Simulation summary

C10H18N2NiO8 (space group P2_1/c) / r²SCAN+rVV10 / opposite-spin valence band edge below the VBM: 0.32 eV / fully spin-polarised energy range at the bottom of the conduction band: 0.30 eV
SnIn3Ir2Ba2 (space group Cm) / r²SCAN / shear modulus of elasticity: 28.9 GPa / E-modulus: 73.7 GPa / Poisson's ratio ν: 0.28 / mass density: 8.80 g/cc / incompressibility K: 49.5 GPa / universal anisotropic index: 1.0
Rb2PdTe2 (space group Immm) / r²SCAN+rVV10 / m*h,b: 0.24 m0 / hole effective mass along [100]: 1.6 m0 / hole effective mass along c: 8.2 m0
CuLa2NaS4 (space group Cmcm) / r²SCAN+rVV10 / electron effective mass: 0.83 m0
V4MgO10 (space group Amm2) / r²SCAN+U shifted to the HSE06 gap / long-wavelength limit of the optical refractive index n∞: 1.99 / electronic contribution to the dielectric constant: 3.97 / real part of the complex refractive index at 589 nm: 2.06 / optical anisotropy Δn in the long-wavelength limit: 0.146 / optical birefringence at 589 nm: 0.125 / direct absorption edge (α = 1 μm⁻¹): 2.28 eV
Zn5NiSc6 (space group Cmmm) / r²SCAN / L*: 73 / CIE 1976 a* coordinate: 0.00 / yellowness (b*): 0.00 / CIELAB chroma C*: 0.00
La8As3TeSe4 (space group R-3m) / r²SCAN+rVV10 / Im ε_inter at ħω = 3 eV: 4.5 / Im ε_inter at ħω = 5 eV: 8.1
La2Ge2Bi (space group Cmmm) / r²SCAN+rVV10 / calculated bandgap energy: 0.00 eV